Computed values

At the r2SCAN+rVV10 level, polar orthorhombic (Pca21) HfO2 with Ce on 6.25% of the cation sites ((001) film at +1% biaxial strain, one quasi-random Hf30Ce2O64 cell) shows an average Born effective charge of Ce of 5.45 e, an average Born effective charge of Hf of 5.23 e and an average Born effective charge of O of -2.62 e.